DFT results

compound  space group  system  method  result
gallium mononitride  P6_3mc  Cu substituting for Ga at an a-type threading edge dislocation (TED), Burgers vector 1/3⟨11-20⟩, line along [0001], glide plane (1-100), core structure: 5/7 ring, one defect per 10.4 Å of line  r²SCAN  nearest-neighbor distance of Cu at the dislocation core, charge state 0 1.91 Å; Loewdin partial charge of the copper atom at the dislocation core, for overall defect charge 0 0.97 e; core-centre distance of the minimum-energy site, charge 0 1.4 Å; excess Voronoi volume, in the undecorated dislocation core, of the lowest-energy site for defect charge 0 13.2 %
indium monophosphide  F-43m  Cu_In at the P core of the 90° Shockley partial dislocation, Burgers vector 1/6⟨112⟩, line along ⟨110⟩, glide plane (111), core structure: glide set, with the double-period reconstruction, one defect per 16.7 Å of line  r²SCAN  nearest-neighbor distance of Cu at the dislocation core, charge state -2 2.31 Å; Loewdin partial charge of the copper atom at the dislocation core, for overall defect charge -2 0.75 e; core-centre distance of the minimum-energy site, charge -2 1.1 Å; excess Voronoi volume, in the undecorated dislocation core, of the lowest-energy site for defect charge -2 4.4 %
SiC  F-43m  Cu on Si's site at the Si core of the 90° Shockley partial, Burgers vector 1/6⟨112⟩, line along ⟨110⟩, glide plane (111), core structure: glide set, with the double-period reconstruction, one defect per 12.3 Å of line  r²SCAN  nearest-neighbor distance of Cu at the dislocation core, charge state 0 1.91 Å; Loewdin partial charge of the copper atom at the dislocation core, for overall defect charge 0 0.97 e; Hirshfeld μ(Cu), core site, charge state 0 0.27 Bohr magnetons; core-centre distance of the minimum-energy site, charge 0 0.7 Å; excess Voronoi volume, in the undecorated dislocation core, of the lowest-energy site for defect charge 0 11.7 %